Simulation summary

A Zn atom (bonded to 4 O; 3.43 Å from the defect) at interstitial H (charge -1; as a hydroxyl; nearest metals Zn at 2.6 Å, Zn at 2.7 Å, In at 2.7 Å, In at 2.9 Å and Zn at 3.4 Å) in InGaZnO4 with an amorphous structure was studied in r2SCAN meta-GGA (remark: such values missed their lab check; a learned potential made the glass; it may ionize in a larger cell; metals trap two of the electrons, and in HSE06 such forms are almost never as stable as charge +1), where its ⁶⁷Zn NQCC (C_Q) equals -21.8 MHz and its η_Q equals 0.63.